Computed values

## dehydrated amorphous SiO2 surface exposing strained silicon atoms and bearing 1.4 free OH groups per square nanometer, C atom (in C7H6O; bonded to H and 2 C; one of 5 alike) of reacted benzaldehyde (inserted into a surface Si-O bond), adsorbed at a surface density of 0.69 × 10¹⁴ per cm²
r2SCAN ΔSCF on r2SCAN+rVV10 geometries results
remark: not checked against measurements; one small patch, and a learned potential made the glass; the surface is metastable, as it has a lower form; other products may be lower
core-level C 1s binding-energy shift (relative to C bonded to H and 2 C in gaseous benzaldehyde, 1.39 and 1.39 Å from its heavy neighbours): -1.00 eV
initial-state part of the C 1s shift (relative to C bonded to H and 2 C in gaseous benzaldehyde, 1.39 and 1.39 Å from its heavy neighbours): -0.46 eV
final-state (screening) part of the C 1s shift (relative to C bonded to H and 2 C in gaseous benzaldehyde, 1.39 and 1.39 Å from its heavy neighbours): -0.54 eV